Computed values

| compound | space group | case | functional | remark | result |
|---|---|---|---|---|---|
| BaZnSi | P63/mmc | structure optimized with r2SCAN | HSE06 + Boltzmann transport with a constant relaxation time | the same calculation in r2SCAN missed its lab check on Hall coefficients for a constant mean free path; the mean Hall coefficient's sign depends on the scattering that is assumed; so anisotropic that a polycrystal's value can lie far from the mean | normal Hall coefficient at 295 K (low field along a, negative for n-type conduction) -13.6 ×10⁻¹⁰ m³/C; normal Hall coefficient at 295 K in a weak magnetic field parallel to c (negative for n-type conduction) 64.5 ×10⁻¹⁰ m³/C; orientationally averaged weak-field ordinary Hall coefficient at 295 K 12.4 ×10⁻¹⁰ m³/C |
| MoNi4 | I4/m | structure optimized with r2SCAN | r2SCAN + Boltzmann transport with a constant mean free path | this method missed its lab check | normal Hall coefficient at 295 K (low field along a, negative for n-type conduction) 0.532 ×10⁻¹⁰ m³/C; normal Hall coefficient at 295 K in a weak magnetic field parallel to c (negative for n-type conduction) 1.79 ×10⁻¹⁰ m³/C; orientationally averaged weak-field ordinary Hall coefficient at 295 K 0.951 ×10⁻¹⁰ m³/C |
| rock-salt YP | Fm-3m | r2SCAN structure | r2SCAN + Boltzmann transport with a constant mean free path | this method missed its lab check; the bands' parts of the mean Hall coefficient nearly cancel, so unequal scattering could change even its sign | ordinary Hall coefficient for ω_cτ ≪ 1 at 295 K (R_H < 0 for electrons) -16.6 ×10⁻¹⁰ m³/C |
| PdSb2 | Pa-3 | r2SCAN structure | r2SCAN + Boltzmann transport with a constant mean free path | this method missed its lab check; the bands' parts of the mean Hall coefficient nearly cancel, so unequal scattering could change even its sign | ordinary Hall coefficient for ω_cτ ≪ 1 at 295 K (R_H < 0 for electrons) 7.35 ×10⁻¹⁰ m³/C |